First-principles data

With LDA+U, we obtain for BaSrUNiO6 [F-43m] (remark: doubtful: it includes the strain energy of another functional's geometry) a mixing energy relative to Ba2UNiO6 and Sr2UNiO6 in the Fm-3m structure of 3.953 meV per atom.